Simulation summary

According to DD-RSH-CAM, K on In's site in InAl7N8 [Cm] (an ordered alloy) has a distance between K and its nearest neighbor N in the +2 charge state of 2.30 angstrom, a displacement of K from the lattice site in charge state +2 of 0.03 angstrom, a distance between K and its nearest neighbor N in the +1 charge state of 2.30 angstrom, a displacement of K from the lattice site in charge state +1 of 0.10 angstrom, a distance between K and its nearest neighbor N in the 0 charge state of 2.27 angstrom and a displacement of K from the lattice site in charge state 0 of 0.20 angstrom.